[PBEsol on HSE06 geometries] rutile SnO2 (space group No. 136), substitutional calcium on the tin site, charge +1, spin 3/2, about Cs symmetry, nucleus: Sn with 6 O at 1.98 to 2.13 Å, 2.13 Å from the atom with the most spin (remark: the ground state is unsure; not a gapped ground state in this method; the isotropic part lacks core polarization): a_iso(¹¹⁹Sn) = 53.7 MHz, anisotropic ¹¹⁹Sn hyperfine coupling constant b (A∥ = a + 2b) = 1.00 MHz